Computed values

α-cristobalite SiO2(101) terminated by 4.9 non-geminal single silanol groups per nm², reaction O-Ru(C5H5)* + N2H4 → O-Ru(NHNH2)* + CpH (co-reactant's ligand exchange; following O-H* + RuCp2 → O-Ru(C5H5)* + CpH; the grafted Ru is bonded to one O and one OH of the surface), slab model with a 1.63 nm² lateral cell by RPBE//r2SCAN+rVV10 (remark: r2SCAN+rVV10 missed its lab check on barriers; a spin crossing wasn't calculated; the path ends above the lowest product, and the step's own rise may be far lower) → effective energy barrier including the desorption step (largest climb from any state to any later state) 3.01 eV
hydroxyl-terminated α-Al2O3(0001), 15.3 bridging OH per nm², reaction O-H* + SiH2Cl2 → O-SiH2Cl* + HCl (first ligand exchange), slab model with a 1.37 nm² lateral cell by rev-vdW-DF2//r2SCAN+rVV10 (remark: r2SCAN+rVV10 missed its lab check on barriers; the path ends above the lowest product, and the step's own rise may be far lower) → effective energy barrier including the desorption step (largest climb from any state to any later state) 0.62 eV